r2SCAN run on ZrPtZn5 (P4/mmm, no. 123) finished: density = 8.74 g/cm³, energy above competing phases = 25 meV/atom, cohesive energy = 3.09 eV/atom, states at Fermi level = 0.30 per eV per atom
r2SCAN run on NaPtGe (Pnma) finished: density = 8.85 g/cm³, energy above competing phases = -2 meV/atom, cohesive energy = 4.07 eV/atom, states at Fermi level = 0.29 per eV per atom